DFT results

Within hybrid DFT (HSE06), Si substituting for Al near the a-Al2O3/a-SiO2 interface (1.0 Å from interface 2 in a-Al2O3, coordinated by 4 O) (remark: one site in one model; shallow levels aren't counted) is found to have a stable charge across the gap of amorphous Al2O3 of 1 e.